DFT results

formula & system & functional & remark & result \\
\hline
amorphous In-Ga-Zn oxide (In:Ga:Zn = 3:2:1) & O atom (bonded to 2 In and 1 Ga; 3.13 Å from the defect) at an O vacancy holding one H (charge +1; as H on metal; the missing O was bonded to 2 In and 1 Ga; nearest metals In at 1.9 Å, In at 2.1 Å, Ga at 2.7 Å, Ga at 3.1 Å and Ga at 3.4 Å) & DFT (r2SCAN) & such values missed their lab check; a learned potential made the glass & quadrupole coupling C_Q of ¹⁷O 3.69 MHz; field-gradient asymmetry η 0.52 \\
amorphous InGaZnO4 of low density (4.75 g/cm³) & O atom (bonded to 2 In and 1 Zn; to 2 In, 1 Ga and 1 Zn without the defect; 2.49 Å from the defect) at an O vacancy (charge +2; the missing O was bonded to 1 In and 3 Zn; nearest metals Zn at 2.0 Å, Zn at 2.5 Å, In at 2.5 Å, Zn at 2.9 Å and Zn at 3.2 Å) & HSE06 on r2SCAN geometries & such values missed their lab check; a learned potential made the glass & quadrupole coupling C_Q of ¹⁷O 5.72 MHz \\
amorphous Ga-Zn oxide (Ga:Zn = 1:2) & O atom (bonded to 1 Ga and 3 Zn at 1.88 to 2.17 Å), defect-free, quenched sample 5 & LAK on r2SCAN geometries & such values missed their lab check; a learned potential made the glass & quadrupole coupling C_Q of ¹⁷O 1.75 MHz \\
In-Ga-O in the amorphous phase (In:Ga at. ratio 1:5) & O atom (bonded to 1 In and 3 Ga; to 1 In and 2 Ga without the defect; 3.79 Å from the defect) at an O vacancy with two H 3.9 and 4.1 Å away (charge 0; as two H on metals; the missing O was bonded to 3 Ga; the metals nearest to the vacant site are Ga at 2.1 Å, Ga at 2.1 Å, Ga at 2.8 Å, Ga at 2.9 Å and Ga at 2.9 Å) & DFT (r2SCAN) & such values missed their lab check; a learned potential made the glass; includes a lasting rearrangement of the glass & quadrupole coupling C_Q of ¹⁷O -2.49 MHz; field-gradient asymmetry η 0.45 \\